With PET-OMat-S (machine-learned potential), we obtain for CaCuO2 (Cmmm) a cell volume per atom of 12.0 Å³ per atom.